First-principles data

Compound, Case, Method, Spin degeneracy of the electronic ground state
gaseous Bi(vinyl)2⁻, anion of: divinylbismuth, ωB97M-V//ωB97X-D3(BJ), 1
gaseous Ta(NtBu)(NEtMe), name: (tert-butylimido)(ethylmethylamido)tantalum, ωB97M-V//ωB97X-D3(BJ), 1